Calculated properties

compound & system & functional & average Ga-Cl bond distance [Å] & average Ga-N bond distance [Å] & shortest intermolecular d(Cl···H) [Å] & min. intermol. H-H dist. [Å] & shortest intermolecular d(C···H) [Å] & shortest intermolecular d(Ga···C) [Å] \\
\hline
solid Ga(iPr-guan)2Cl & molecular crystal, space group P21/c, 4 formula units per primitive cell, hypothetical packing copied from the Al analogue & rev-vdW-DF2 & 2.269 & 2.042 & 2.55 & 2.17 & 2.81 & 4.30 \\